EAM (force field) predicts that CoPtFe$_{2}$ in Pmmm has a lowest zone-centre optic mode frequency (negative when imaginary) of 86.80 1/cm.

CHGNet 0.3.0 (machine-learned potential) gives ordered Sn$_{0.5}$Ge$_{0.5}$S$_{0.5}$Te$_{0.5}$ in R3m a lowest zone-centre optic mode frequency (negative when imaginary) of -38.36 1/cm.

GFN1-xTB (tight binding) predicts that WMoSe4 in P-6m2 (remark: doubtful: it relaxed to a cell whose proportions differ from the given one's by over 8%) has a lowest zone-centre optic mode frequency (negative when imaginary) of 20.28 1/cm.

PBEsol predicts that Sn$_{2}$PbBaO$_{6}$ in Cm (remark: doubtful: it relaxed to a cell whose proportions differ from the given one's by over 8%) has a lowest zone-centre optic mode frequency (negative when imaginary) of -32.55 1/cm.